Simulation summary

Calculations on zirconium tin platinum sulfide (ZrSnPtS6) in No. 8 with r2SCAN+rVV10 yield a volume per atom of 21.5 Å³/atom.

Calculations on Te2PtS6 in C2/m with r2SCAN+D3(BJ) yield a volume per atom of 23.7 Å³/atom.